## Mo<sub>6</sub>Ta [R-3m], biaxially strained by +1% in the (0001) plane
PBEsol results
mean density of states in a window of roughly ±0.2 eV centred on E<sub>F</sub>: 0.517 states/eV per atom
strain energy: 4.030 meV/atom
average in-plane stress (σ<sub>xx</sub> + σ<sub>yy</sub>)/2 (tensile > 0): 4.070 GPa

## Pd2NiSn [Fm-3m], on the lattice of Pd2AgSn
r2SCAN+rVV10 results
mean density of states in a window of roughly ±0.2 eV centred on E<sub>F</sub>: 0.757 states/eV per atom
average v<sub>F</sub>: 4.544 10⁵ m/s
spin polarization near E<sub>F</sub>: -41.66 %
max. atomic spin moment m<sub>s</sub>: 0.551 Bohr magnetons

## AuCu<sub>5</sub> [P-62m]
AM05 results
mean density of states in a window of roughly ±0.2 eV centred on E<sub>F</sub>: 0.323 states/eV per atom

## AlGa<sub>2</sub>Ti [I-4m2], keeping the ZrGa<sub>2</sub>Al lattice
SCAN results
mean density of states in a window of roughly ±0.2 eV centred on E<sub>F</sub>: 0.372 states/eV per atom
average v<sub>F</sub>: 5.679 10⁵ m/s